Within the study of doping limits (r2SCAN, against HSE06's band edges), hexagonal ScAl3C3 (space group No. 194) is found to have an E_C − E_F at the n-type doping limit of -0.94 eV and a lowest Fermi level attainable by p-type doping, referenced to the VBM of -0.24 eV.
trigonal Bi3Al3W2S13 (space group No. 149) was studied in the study of doping limits (r2SCAN+rVV10, against HSE06's band edges), where its E_C − E_F at the n-type doping limit equals 1.24 eV.